DFT results

With r2SCAN+D4, we obtain for AgAlS2 in Pna21 (at 4 GPa) a lowest Γ-point phonon frequency excluding acoustic modes (imaginary reported as negative) of 31.79 1/cm, a mean electronic dielectric constant ε∞ of 5.375 and a direction-averaged n(0) of 2.318. Experimentally, AgAlS2 (chalcopyrite, I-42d) at ambient pressure has a refractive index of 2.3.